Calculated properties

r²SCAN on HSE06 geometries gives Cl on O's site next to Y on Zr's site in monoclinic ZrO2 (P21/c) (charge +1, spin 1/2, on the O site with 3 Zr at a mean 2.09 Å, about C1 symmetry, nucleus: Zr with 6 O at 2.02 to 2.30 Å and 1 Cl at 2.47 Å, 2.3 Å from the atom with the most spin) (remark: this charge is never the stable one) a C_Q(⁹¹Zr) of 50.8 MHz and a Voronoi spin population of the atom of -0.008 electrons.
r²SCAN on HSE06 geometries predicts that Zn on Hf's site in HfZrO4 (Pc) (polar orthorhombic phase, Hf and Zr in alternate (001) planes, charge -1, spin 1/2, about C1 symmetry, nucleus: Zr with 7 O at 2.01 to 2.28 Å, 2.28 Å from the atom with the most spin) (remark: this charge is never the stable one) has a C_Q(⁹¹Zr) of -34.1 MHz and a Voronoi spin population of the atom of -0.011 electrons.